We ran DD-r2SCAN on a vacancy of O next to a vacancy of Si in α-quartz SiO2 (P3221) (net spin 0 μB at charge 0 and 1 μB at charge -1, in a metastable form at charge -1) (remark: a lower electronic state was found; one vibration describes it poorly; such values missed their lab check) and found that its Huang–Rhys factor in charge state 0, starting from the geometry of charge state -1 is 100, its effective mode energy in charge state 0, one-dimensional 0/-1 configuration coordinate is 41 meV, its Huang–Rhys factor in charge state -1, starting from the geometry of charge state 0 is 330 and its effective mode energy in charge state -1, one-dimensional 0/-1 configuration coordinate is 14 meV.

When a pair made of an In-on-Hf substitution and a vacancy on the O sublattice (In_Hf–V_O) in monoclinic HfO2 (at the O site with 3 Hf neighbors (average distance 2.08 Å), spin moment 1 μB in the 0 charge state and 0 μB in the -1 charge state) is calculated with DD-r2SCAN (remark: one charge is never the lowest (negative U); one vibration describes it poorly; such values missed their lab check), the Huang–Rhys factor in charge state 0, starting from the geometry of charge state -1 is 73, the effective mode energy in charge state 0, one-dimensional 0/-1 configuration coordinate is 18 meV, the Huang–Rhys factor in charge state -1, starting from the geometry of charge state 0 is 74, the effective mode energy in charge state -1, one-dimensional 0/-1 configuration coordinate is 18 meV and the photoluminescence linewidth at 0 K for recombination of a conduction-band electron with the defect in charge state 0 is 0.44 eV.

When P on Si's site in beta-Si3N4 (P63/m) (net spin 1 μB at charge 0 and 0 μB at charge -1, in a metastable form at charge 0) is calculated with r2SCAN (remark: one charge is never the lowest (negative U); it has rearranged away from the named sites; one vibration describes it poorly; such values missed their lab check), the Huang–Rhys factor in charge state 0, starting from the geometry of charge state -1 is 29, the effective mode energy in charge state 0, one-dimensional 0/-1 configuration coordinate is 65 meV, the Huang–Rhys factor in charge state -1, starting from the geometry of charge state 0 is 54, the effective mode energy in charge state -1, one-dimensional 0/-1 configuration coordinate is 44 meV and the 0 K emission peak width (FWHM) for capture of a VBM hole by the -1 charge state is 0.43 eV.